Formula  Symmetry  System  Functional  Remark  Result
ScTaS$_4$  P2/m  +2.4% biaxial strain in the (100) plane, other dimensions held  r²SCAN+D3(BJ)  -  total energy per atom referenced to zero strain 12.56 meV/atom; mean in-plane stress (negative in compression) 3.796 GPa
ordered Ta$_{0.4}$Nb$_{0.6}$  I4/mmm  -  DFT (PBEsol)  without LO-TO splitting  maximum zone-center phonon frequency (no LO-TO splitting) 202 cm⁻¹
Na$_3$Ba$_2$SrAsSb$_2$  Amm2  -  HSE06 hybrid DFT  -  computed direct gap E$_g$,dir 1.420 eV
BaLa2Nb2O9  I4/mmm  -1% uniaxial strain along [100]  HSE06 hybrid DFT  -  lattice parameter c 25.24 angstrom; ρ 6.275 g/cc; mean nearest-neighbor separation 2.111 angstrom; min. O–1NN distance 1.828 angstrom; distance from oxygen to the furthest atom in its first coordination sphere 2.348 angstrom; ⟨ε$_⊥$⟩ 0.331 %